* Ga-Bi compound Ga₃Bi₂ (R3̄c): r2SCAN+rVV10 Ga-4s N(EF) per eV per Ga atom 0.11, Ga-4p N(EF) per eV per Ga atom 0.23, Bi-6s N(EF) per eV per Bi atom 0.054, Bi-6p N(EF) per eV per Bi atom 0.27
* Hf3Fe4Ge4 (Immm): DFT (r2SCAN) Hf-5d N(EF) per eV per Hf atom 0.48, Fe-3d N(EF) per eV per Fe atom 0.61, Ge-4s N(EF) per eV per Ge atom 0.005, Ge-4p N(EF) per eV per Ge atom 0.12
* Sc6Fe2Bi (Immm): DFT (r2SCAN) Sc-3d N(EF) per eV per Sc atom 0.60, Fe-3d N(EF) per eV per Fe atom 0.54, Bi-6s N(EF) per eV per Bi atom 0.010, Bi-6p N(EF) per eV per Bi atom 0.063
* Zr-Cr-Ni compound ZrCrNi₄ (F4̄3m): DFT (r2SCAN) Zr-4d N(EF) per eV per Zr atom 0.46, Cr-3d N(EF) per eV per Cr atom 0.62, Ni-3d N(EF) per eV per Ni atom 0.60
* sodium copper scandium telluride (NaCuScTe₃) (P2₁/m): r2SCAN+rVV10 Cu-3d N(EF) per eV per Cu atom 0.33, Sc-3d N(EF) per eV per Sc atom 0.18, Te-5s N(EF) per eV per Te atom 0.006, Te-5p N(EF) per eV per Te atom 0.50
* ZrHfCTe (P6̄m2): DFT (r2SCAN) Hf-5d N(EF) per eV per Hf atom 0.30, Zr-4d N(EF) per eV per Zr atom 0.36, C-2p N(EF) per eV per C atom 0.039, Te-5s N(EF) per eV per Te atom 0.006, Te-5p N(EF) per eV per Te atom 0.044
* barium ruthenium boride (BaRu₄B₄) (P4₂/n): DFT (r2SCAN) Ba-5d N(EF) per eV per Ba atom 0.33, Ru-4d N(EF) per eV per Ru atom 1.24, B-2p N(EF) per eV per B atom 0.21
* barium palladium indium germanide (BaPdInGe₂) (I4mm): DFT (r2SCAN) Ba-5d N(EF) per eV per Ba atom 0.33, Pd-4d N(EF) per eV per Pd atom 0.20, In-5s N(EF) per eV per In atom 0.054, In-5p N(EF) per eV per In atom 0.32, Ge-4s N(EF) per eV per Ge atom 0.042, Ge-4p N(EF) per eV per Ge atom 0.31
* LaPt4Zn (F-43m): DFT (r2SCAN) La-5d N(EF) per eV per La atom 0.14, La-4f N(EF) per eV per La atom 0.075, Pt-5d N(EF) per eV per Pt atom 0.32, Zn-3d N(EF) per eV per Zn atom 0.002
* strontium rhodium silicide (Sr₃Rh₄Si₄) (Immm): DFT (r2SCAN) Sr-4d N(EF) per eV per Sr atom 0.22, Rh-4d N(EF) per eV per Rh atom 0.29, Si-3p N(EF) per eV per Si atom 0.33
* Mg-Zn-Ga compound MgZnGa (C2/m): DFT (r2SCAN) Zn-3d N(EF) per eV per Zn atom 0.010, Ga-4s N(EF) per eV per Ga atom 0.061, Ga-4p N(EF) per eV per Ga atom 0.41
* Ag-In compound Ag₁₃In₂ (P1̄): DFT (r2SCAN) Ag-4d N(EF) per eV per Ag atom 0.042, In-5s N(EF) per eV per In atom 0.10, In-5p N(EF) per eV per In atom 0.54
* lithium nickel uranium sulfide (LiNiU₂S₅) (Cmc2₁): DFT (r2SCAN) Ni-3d N(EF) per eV per Ni atom 0.66, U-6d N(EF) per eV per U atom 0.072, U-5f N(EF) per eV per U atom 1.12, S-3p N(EF) per eV per S atom 0.090
* Pt₈Si₂B (C2/m): DFT (r2SCAN) Pt-5d N(EF) per eV per Pt atom 0.30, Si-3p N(EF) per eV per Si atom 0.17, B-2p N(EF) per eV per B atom 0.19
* Hf-Al-Bi compound Hf₄AlBi₂ (I4/mcm): DFT (r2SCAN) Hf-5d N(EF) per eV per Hf atom 0.92, Al-3p N(EF) per eV per Al atom 0.082, Bi-6s N(EF) per eV per Bi atom 0.016, Bi-6p N(EF) per eV per Bi atom 0.20
* Cu-Ag compound Cu₃Ag (C2/m): DFT (r2SCAN) Cu-3d N(EF) per eV per Cu atom 0.085, Ag-4d N(EF) per eV per Ag atom 0.052
* Ti4CrGa3 (I4/mmm): DFT (r2SCAN) Ti-3d N(EF) per eV per Ti atom 1.02, Cr-3d N(EF) per eV per Cr atom 0.38, Ga-4s N(EF) per eV per Ga atom 0.005, Ga-4p N(EF) per eV per Ga atom 0.082
* La2PtAl6 (P-3m1): DFT (r2SCAN) La-5d N(EF) per eV per La atom 0.75, La-4f N(EF) per eV per La atom 0.12, Pt-5d N(EF) per eV per Pt atom 0.31, Al-3p N(EF) per eV per Al atom 0.36
* Ti-Rh-Pd compound Ti₄Rh₃Pd₂ (C2/m): DFT (r2SCAN) Ti-3d N(EF) per eV per Ti atom 0.80, Rh-4d N(EF) per eV per Rh atom 0.22, Pd-4d N(EF) per eV per Pd atom 0.19
* Mn-Pd-Ag compound MnPd₂Ag (P4/mmm): DFT (r2SCAN) Mn-3d N(EF) per eV per Mn atom 0.18, Pd-4d N(EF) per eV per Pd atom 0.15, Ag-4d N(EF) per eV per Ag atom 0.065
* palladium bismuth selenide (Pd₅BiSe) (P4/mmm): DFT (r2SCAN) Pd-4d N(EF) per eV per Pd atom 0.47, Bi-6s N(EF) per eV per Bi atom 0.075, Bi-6p N(EF) per eV per Bi atom 0.62, Se-4p N(EF) per eV per Se atom 0.53
* titanium molybdenum silicide (Ti₄Mo₂Si₅) (Ibam): DFT (r2SCAN) Ti-3d N(EF) per eV per Ti atom 0.64, Mo-4d N(EF) per eV per Mo atom 0.51, Si-3p N(EF) per eV per Si atom 0.056
* yttrium nickel palladium germanide (Y₂NiPd₃Ge₄) (P4̄m2): DFT (r2SCAN) Y-4d N(EF) per eV per Y atom 0.76, Ni-3d N(EF) per eV per Ni atom 0.93, Pd-4d N(EF) per eV per Pd atom 0.27, Ge-4s N(EF) per eV per Ge atom 0.063, Ge-4p N(EF) per eV per Ge atom 0.41
* nickel antimonide (Ni₅Sb) (Cmmm): DFT (r2SCAN) Ni-3d N(EF) per eV per Ni atom 1.27, Sb-5s N(EF) per eV per Sb atom 0.077, Sb-5p N(EF) per eV per Sb atom 0.24
* Mg-Pt-Sn compound Mg₅Pt₆Sn (Cmmm): DFT (r2SCAN) Pt-5d N(EF) per eV per Pt atom 0.14, Sn-5s N(EF) per eV per Sn atom 0.064, Sn-5p N(EF) per eV per Sn atom 0.39
* calcium gold silicide (CaAu₂Si₂) (I4/mmm): DFT (r2SCAN) Ca-3d N(EF) per eV per Ca atom 0.23, Au-5d N(EF) per eV per Au atom 0.096, Si-3p N(EF) per eV per Si atom 0.30
* vanadium manganese germanide (V₂MnGe) (Ama2): DFT (r2SCAN) V-3d N(EF) per eV per V atom 0.53, Mn-3d N(EF) per eV per Mn atom 0.42, Ge-4s N(EF) per eV per Ge atom 0.007, Ge-4p N(EF) per eV per Ge atom 0.055
* copper silver antimonide (Cu₄AgSb) (F4̄3m): DFT (r2SCAN) Cu-3d N(EF) per eV per Cu atom 0.048, Ag-4d N(EF) per eV per Ag atom 0.027, Sb-5s N(EF) per eV per Sb atom 0.012, Sb-5p N(EF) per eV per Sb atom 0.21
* Sc-Fe-Zn compound Sc₃Fe₂Zn (P4/mmm): DFT (r2SCAN) Sc-3d N(EF) per eV per Sc atom 0.60, Fe-3d N(EF) per eV per Fe atom 0.45, Zn-3d N(EF) per eV per Zn atom 0.014
* DyMn2 (Fd-3m): DFT (r2SCAN) Dy-5d N(EF) per eV per Dy atom 0.63, Mn-3d N(EF) per eV per Mn atom 0.48
* Ta₂Y₄Si₃C₃ (C2/c): DFT (r2SCAN) Y-4d N(EF) per eV per Y atom 0.51, Ta-5d N(EF) per eV per Ta atom 0.61, Si-3p N(EF) per eV per Si atom 0.21, C-2p N(EF) per eV per C atom 0.098
* Zr₂SiAs₃ (P4̄m2): DFT (r2SCAN) Zr-4d N(EF) per eV per Zr atom 0.30, Si-3p N(EF) per eV per Si atom 0.15, As-4s N(EF) per eV per As atom 0.019, As-4p N(EF) per eV per As atom 0.22